Calculated properties

| compound | system | functional | remark | fragmentation energy into adsorbed clusters of 3 and 2 atoms [eV] |
|---|---|---|---|---|
| Ru_5/ML-MoS₂ (ML = monolayer) | lowest form found, unreacted with the surface | r2SCAN+rVV10 | this method missed its lab check; rests on an intact structure that is metastable against reacting with the surface | 2.61 |
| W_5/ML-MoTe₂ (ML = monolayer) | lowest form found, unreacted with the surface | r2SCAN+rVV10 | this method missed its lab check; rests on an intact structure that is metastable against reacting with the surface | 6.28 |
| Ru 5-atom cluster supported on TiN(111) with a complete O layer occupying the next layer of N sites | lowest form found, unreacted with the surface | DFT (PBEsol) | the same calculation in r2SCAN+rVV10 missed its lab check; rests on an intact structure that is metastable against reacting with the surface; an idealized termination | 5.10 |